Computed values

crystal	symmetry	case	functional	remark	result
(2×1)-reconstructed Ge(100) with OH/H-capped dimers (one of each per dimer, every OH on the same side of the row) after OH→F exchange of 0.8 per nm²	-	reaction OH(surface) + HF(g) → F(surface) + H2O(g), 1.28 nm² cell	rev-vdW-DF2//r2SCAN+rVV10	r2SCAN+rVV10 missed its lab check on metals	ΔE_r averaged over coverage from 0 to this value -0.28 eV
Si/Ti co-substituted Pca2₁ HfO2 (Si on 6.25% of cation sites, Ti on 6.25% of cation sites)	-	stress-free, one quasi-random Hf28Si2Ti2O64 cell	r2SCAN+rVV10	the polar phase is strongly distorted	orientationally averaged static dielectric constant, clamped cell 26.1; static dielectric tensor component ε_11 at fixed strain, with 1 along the long axis a 18.7; constant-strain static dielectric constant, b-axis component 27.8; static dielectric constant along the polar c axis at fixed strain 31.6
C54-TiSi2(111) surface step Si2Cl6(a) → SiCl2SiCl3(a) + Cl(a) (Si-terminated, 3.7 N(CH3)2/nm² preadsorbed)	-	1.36 nm² cell	harmonic transition-state theory on RPBE//rev-vdW-DF2	the barrier may be too low, as DFT didn't follow the whole path; may be too fast, as any rise to the separated fragments isn't counted; the reactant is unbound in this method, so this means little	lg(k_fwd/s⁻¹) at 200 °C 2.7; lg(k_fwd/s⁻¹) at 300 °C 4.6; lg(k_fwd/s⁻¹) at 400 °C 5.9
[CaBr(H2O)6]⁺ in aqueous solution	-	capped octahedral, singlet	B3LYP-D4/C-PCM with no outer waters	-	length of the O–H bond to the most positive H atom 0.969 Å; vibrational ZPE 370.9 kJ/mol; coordination number of calcium 7
gaseous Ta(SiHClI)I4	-	-	ωB97X-D3(BJ)	-	dipole moment 0.36 D
hafnium silicate	I4_1/amd, no. 141	F-on-O substitution next to Si on the Hf site (F_O–Si_Hf), charge 0, spin 1/2, about C1 symmetry, nucleus: O with 2 Si at 1.66 to 1.70 Å and 1 Hf at 2.30 Å, 1.7 Å from the atom with the most spin	r2SCAN on HSE06 geometries	in a test radical the isotropic part was over 25% off the all-electron value	¹⁷O Fermi contact term -55.8 MHz; anisotropic ¹⁷O hyperfine coupling constant b (A∥ = a + 2b) -7.13 MHz
monoclinic HfO2(-111) after fluorination to a coverage of 18.3 F/nm²	-	one impact of a neutral 25 eV He atom, incident along the normal, aimed at a point 0.1 Å from the highest Hf atom, on a line that passes 0.54 Å from F 1.8 Å above the top and 0.10 Å from Hf at the top, slab at 0 K, depths below the host's highest atom, negative above it	r2SCAN molecular dynamics	one trajectory, not a mean	instantaneous slab kinetic energy (t = 0.4 fs) 0.00 eV; instantaneous slab kinetic energy (t = 2.2 fs) 0.00 eV; instantaneous slab kinetic energy (t = 4.1 fs) 0.00 eV; instantaneous slab kinetic energy (t = 6.2 fs) 0.46 eV; instantaneous slab kinetic energy (t = 7.2 fs) 1.77 eV; instantaneous slab kinetic energy (t = 9.4 fs) 5.54 eV
gas-phase dissociation Mg(SiMe3)Cl⁺ → MgCl⁺ + SiMe3	-	-	ωB97M-V//ωB97X-D3(BJ)	not checked against measurements	dissociation energy D_0 2.16 eV
clean RuO2(110)	-	reaction H2 → H* + H* (dissociative adsorption), 1.18 nm² cell	transition-state theory on rev-vdW-DF2//r2SCAN+rVV10	r2SCAN+rVV10 missed its lab check on barriers; its electronic state is in doubt; r2SCAN+rVV10's magnetism here may be an artefact	lg(k/s⁻¹), adsorbed state → TS, at 300 °C 9.8; lg(k/s⁻¹), adsorbed state → TS, at 400 °C 10.2
silicon (100) surface in the 2×1 reconstruction with one fluorine atom bonded to each dimer atom	-	O atom (in O2Ru; bonded to Ru) of reacted RuO4 (split into O2Ru (on Si) and 2 × O (on Si)), coverage 0.85 per nm²	r2SCAN+rVV10	other products may be lower	interatomic distance between bonded O and Ru atoms 1.66 Å; z − z(top heavy atom of the adsorbate-free surface) 0.6 Å
tantalum nitride	P-6m2, no. 187	bound P–vacancy pair, with the vacancy on the Ta site,, P next to 2 N, including the vacancy's formation, P taken from PH3 with release of H2, removed Ta referred to the pure element	PBEsol on rescaled r2SCAN geometries	not checked against measurements	dissolution energy neglecting zero-point vibrations 4.71 eV; solution energy including r2SCAN zero-point energy 4.52 eV
gallium nitride	-	Fe-on-Ga substitution next to a P-on-N substitution (Fe_Ga–P_N), charge -1, spin 2, about Cs symmetry, nucleus: Ga with 3 N at 1.95 Å and 1 P at 2.20 Å, 3.75 Å from the atom with the most spin	PBEsol on HSE06 geometries	the isotropic part lacks core polarization	gallium-69 contact hyperfine constant -11.8 MHz; Ga-69 dipolar hyperfine constant A_dip (A∥ = A_iso + 2A_dip) 0.19 MHz